Computed values

r2SCAN gives a Mn3GeC(110) slab in I4/mcm, #140 (outermost layer Mn, subsurface Mn2C2 and, on the other side, outermost layer Mn2Ge2, subsurface Mn) an average surface energy of 1.49 J/m2 and a mean direction-averaged surface stress (tensile positive) of 1.4 N/m. r2SCAN gives a ThCr2Si2-type Ir2HoSi2(101) slab (outermost layer a half layer of Ho, subsurface Ir) a surface energy σ of 2.26 J/m2. r2SCAN predicts that the (100) surface of MgCd2S3 in Cmc21 (ending in CdS over MgS) has a vertical relaxation of surface sulfur (negative towards the centre of the slab) of 0.12 Å and a vertical relaxation of surface cadmium (negative towards the centre of the slab) of -0.45 Å. r2SCAN predicts that the (001) surface of TaAgAu in P4/nmm (ending in Ag over Au) has a work function Φ of 4.10 eV.